At the TASK on r2SCAN+rVV10 geometries level, phosphorus-doped 2H-MoTe₂ (P63/mmc) at a doping level of 4.1×10²⁰ atoms/cm³ (1.56% Te-site substitution) (bulk layered crystal, periodic array of neutral dopants, at the undoped r2SCAN+rVV10 lattice, no spin-orbit coupling) (remark: not checked against measurements; its carriers are neither clearly free nor bound; the valence band edge is ill-defined) shows a ΔE on doping, lowest split VBM level (minority spin) of -0.187 eV, a spectral weight of the lowest sublevel of the split VB edge for minority spin of 48 %, a dopant-induced shift ΔE of the second-lowest sublevel of the minority-spin valence-band edge of 0.272 eV and a minority-spin spectral weight of the second-lowest level of the split valence band edge of 50 %.
According to optB88-vdW on rev-vdW-DF2 geometries, an ordered monolayer of the carboxylic acid C7H6O2 (R-COOH → RCOO* + H*, R = phenyl, H* on a surface anion) on uncoated RuO₂(110) substrate (2.55 molecules per nm², 1 per cell) (remark: not checked against measurements; r2SCAN+rVV10's magnetism here may be an artefact; noisy by about 0.05 eV) has a bare-substrate work function of 5.75 eV.
According to r2SCAN on HSE06 geometries, the Ta_Hf-C_O complex in ordered Hf₀.₅Zr₀.₅O₂ (No. 7) (polar orthorhombic phase, Hf and Zr in alternate (001) planes, charge 0, spin 1/2, on the O site with 2 Hf and 1 Zr at a mean 2.11 Å, about C1 symmetry, nucleus: Ta with 1 C at 1.97 Å and 6 O at 2.04 to 2.26 Å, part of the defect, 1.97 Å from the atom with the most spin) (remark: this charge is never the stable one) has a ∫(ρ↑ − ρ↓) dV over the atom's Voronoi cell of 0.063 electrons.
At the PBE0-D3(BJ)/SMD//B3LYP-D4 level, the Si-O bond-breaking step in the wet etch of Si(CH₃)₂(OH)-OSiH₃ (cluster model of an organosilicate low-k dielectric) by aqueous OH⁻ with N(CH₃)₄⁺ (3 further explicit waters, etchant at 1 mol/L, its parts already together, associative path) (remark: this method missed its lab check) shows an activation free energy at 25 °C (largest rise from the reactants or any earlier minimum) of 69.7 kJ mol⁻¹ and a base-10 logarithm of the per-bond Eyring rate in s⁻¹ at 25 °C and a pre-associated etchant concentration of 1 mol L⁻¹ of 0.6.